ZrSnS₄, free-standing 2D crystal / DFT-r2SCAN / E_vac − E_VBM 6.94 eV
Be₃Zn₂CdSe₃Te₃ [P31m] / TASK / calculated E_gap 2.69 eV